DFT results

Bi3Sb2Te5 (R-3m, No. 166) by revPBE => average DOS within approximately ±0.2 eV of the Fermi level 0.560 states/eV per atom
β-WB (Cmcm), at 5 GPa by GGA-PBE => average DOS within approximately ±0.2 eV of the Fermi level 0.393 states/eV per atom, average Fermi velocity 6.773 10⁵ m/s
HfZrSiPd (Pm, No. 6) by GGA-PBEsol => average DOS within approximately ±0.2 eV of the Fermi level 0.711 states/eV per atom
Ag, pressurized to 6 GPa by DFT-LDA => average DOS within approximately ±0.2 eV of the Fermi level 0.249 states/eV per atom, average Fermi velocity 14.57 10⁵ m/s
W3GeSi5 (Imm2), +1.5% shear strain between [100] and [001] by GGA-PBE (remark: doubtful) => average DOS within approximately ±0.2 eV of the Fermi level 0.114 states/eV per atom
Hg3CdS2Te2 (P4/mmm), at 3 GPa by rSCAN => average DOS within approximately ±0.2 eV of the Fermi level 0.423 states/eV per atom
CrSeTe (P3m1, No. 156), under +1.5% shear between [0001] and [11-20] by GGA-PBEsol => average DOS within approximately ±0.2 eV of the Fermi level 0.521 states/eV per atom, average Fermi velocity 4.369 10⁵ m/s, spin polarisation near the Fermi level 55.29 %, largest local spin magnetic moment μ_spin 2.460 μ_B
IrCoAl2 (P4/mmm) by r²SCAN => average DOS within approximately ±0.2 eV of the Fermi level 0.227 states/eV per atom, average Fermi velocity 6.105 10⁵ m/s, spin polarisation near the Fermi level 40.56 %, largest local spin magnetic moment μ_spin 0.672 μ_B
HgZnTe2 (R-3m, No. 166) by SCAN => average DOS within approximately ±0.2 eV of the Fermi level 0.585 states/eV per atom, average Fermi velocity 6.472 10⁵ m/s
ZrTiGe2 (Cmmm) by r2SCAN+rVV10 => average DOS within approximately ±0.2 eV of the Fermi level 0.405 states/eV per atom, average Fermi velocity 3.744 10⁵ m/s
Ti6MgAlC2 (P4/mmm, No. 123) by PW91 => average DOS within approximately ±0.2 eV of the Fermi level 0.581 states/eV per atom
Ti3Co3GeSi2 (P-6, No. 174), uniaxially strained by +1.2% along [1-100] by GGA-PBE => average DOS within approximately ±0.2 eV of the Fermi level 0.777 states/eV per atom